Calculated properties

When a vacuum-separated Hf0.5Zr0.5O2 (101) slab containing 6 cation planes and constructed from the tetragonal structure (space group P42/nmc) (indexed on a 3.6 × 3.6 × 5.2 Å cell, Hf and Zr in alternate planes, bare, doped with 1 Si for Hf per 45 Å² cell, dopants in the outermost cation layer) is calculated with PBEsol on r2SCAN+rVV10 geometries (remark: the same calculation in r2SCAN+rVV10 missed its lab check; the doped film is only metastable), the segregation energy E_seg with respect to the middle of the film (negative values favor segregation) is -0.026 eV per Si.

We ran PBEsol on r2SCAN+rVV10 geometries on a vacuum-separated HfO2 (101) slab containing 6 cation planes and constructed from the tetragonal structure (space group P42/nmc) (indexed on a 3.6 × 3.6 × 5.2 Å cell, bare, doped with 1 Si for Hf per 45 Å² cell, dopants in the outermost cation layer) (remark: the same calculation in r2SCAN+rVV10 missed its lab check; the doped film is only metastable) and found that its segregation energy E_seg with respect to the middle of the film (negative values favor segregation) is -0.132 eV per Si.

When a vacuum-separated ZrO2 (101) slab containing 6 cation planes and constructed from the tetragonal structure (space group P42/nmc) (indexed on a 3.6 × 3.6 × 5.2 Å cell, bare, doped with 1 Si for Zr per 45 Å² cell, dopants in the outermost cation layer) is calculated with LDA on r2SCAN+rVV10 geometries (remark: the same calculation in r2SCAN+rVV10 missed its lab check), the segregation energy E_seg with respect to the middle of the film (negative values favor segregation) is -0.005 eV per Si.